Simulation summary

the product complex of the gas-phase silylation Ir(MeCp)(chd) + SiH4 → Ir(SiH3)(chd) + MeCpH, singlet; MeCpH: 1-methylcyclopentadiene, chd: 1,3-cyclohexadiene by r²SCAN-D4//ωB97X-D3(BJ) (remark: not checked against measurements) → H<sub>rel</sub> (298 K, separated reactants as zero) -26.4 kJ mol⁻¹
pre-reaction complex in the gas-phase reaction of Si(OCH<sub>3</sub>)<sub>3</sub>(CH<sub>2</sub>CH<sub>2</sub>CH<sub>3</sub>) with cyclo[OSiH<sub>2</sub>OSiH<sub>2</sub>] to give Si(OCH<sub>3</sub>)<sub>2</sub>(CH<sub>2</sub>CH<sub>2</sub>CH<sub>3</sub>)(OSiH<sub>2</sub>OSiH<sub>2</sub>OCH<sub>3</sub>), singlet; second reactant: a molecular model of a siloxane ring of two Si; surface modeled: silica by PW6B95-D3(BJ)//ωB97X-D3(BJ) (remark: not checked against measurements) → H<sub>rel</sub> (298 K, separated reactants as zero) -36.6 kJ mol⁻¹